Simulation summary

## gaseous CoCl2(NH2), name: amidodichlorocobalt
B2GP-PLYP-D3(BJ)//ωB97X-D3(BJ) results
remark: not checked against measurements; not a one-electron transition, so may not be a spectrum's first strong band
first VDE of the corresponding monoanion: 4.07 eV

## a free-standing (110) film of 8 cation layers cut from monoclinic (P21/c) ZrO2, with 1 × (3 O replaced by 2 N) on each face per 39 Å² cell
r2SCAN+rVV10 results
remark: not checked against measurements
average net cation charge from Bader analysis in cation layer 1 from the surface, mean of both surfaces: 2.49 e
average net cation charge from Bader analysis in cation layer 2 from the surface, mean of both surfaces: 2.55 e
average net cation charge from Bader analysis in cation layer 3 from the surface, mean of both surfaces: 2.64 e
average net cation charge from Bader analysis in cation layer 4 from the surface, mean of both surfaces: 2.67 e

## aqueous oxidation of the Si-H bond of Si(OSiH3)2(SiH3)-H (a cluster model of silicon's native oxide) by H2O2, stepwise oxidative pathway, 1 M etchant, 3 added explicit waters
ωB97M-V/C-PCM//B3LYP-D4 results
remark: this method missed its lab check; in ωB97M-V/SMD it lies below a neighboring minimum, so is no barrier from that side
ΔG_TS1 referenced to the separate reactants (Si–O bond making and H transfer, T = 25 °C): 67.4 kJ mol⁻¹

## elementary step CH3NH2* + * → CH3NH* + H* on Mo(110)
rev-vdW-DF2 results
remark: this method missed its lab check
activation barrier relative to the adsorbed reactant: 0.74 eV
apparent activation barrier, referenced to the gas-phase reactant: -0.54 eV

## YIrSn in Pnma, r²SCAN geometry, b < a < c setting
r²SCAN results
average Fermi velocity: 5.45 ×10⁵ m/s

## monoclinic (P21/c) HfO2, stress-free
HSE06 on r2SCAN+rVV10 geometries results
remark: not checked against measurements
relative energy with respect to the ferroelectric Pca2_1 phase: -69.3 meV per formula unit

## Cu2O(100) with 5.6 bridging OH/nm² (model of native copper oxide), reaction O-H* + RuCpEt(CO)2 → O-RuEt(CO)2* + CpH (RuCpEt(CO)2 = dicarbonyl(cyclopentadienyl)(ethyl)ruthenium), 1.43 nm² periodic slab, gas held at 10 Pa
transition-state theory on rev-vdW-DF2//r2SCAN+rVV10 results
remark: this method missed its lab check on sticking probabilities; a higher saddle may lie on the way
lg(r_net / s⁻¹) per site, competing pathways excluded, T = 150 °C: -10.7
lg(r_net / s⁻¹) per site, competing pathways excluded, T = 250 °C: -9.0
lg(r_net / s⁻¹) per site, competing pathways excluded, T = 350 °C: -7.8
lg(r_net / s⁻¹) per site, competing pathways excluded, T = 450 °C: -6.9

## bixbyite indium oxide in Ia-3, B at an interstitial site
HSE results
remark: a lower state may be missing; this method missed its lab check
highest stable defect charge state: 3 e
lower limit of the stable charge states: 0.00 e